Ti at the Σ19 (331)[1-10] symmetric tilt grain boundary in fcc Cu, substituting for Cu on the boundary plane, one solute atom per 1.11 nm²
functional: DFT-r2SCAN
remark: this method missed its lab check
energy change on moving the solute from a substitutional site in bulk Cu to the segregation site: -0.23 eV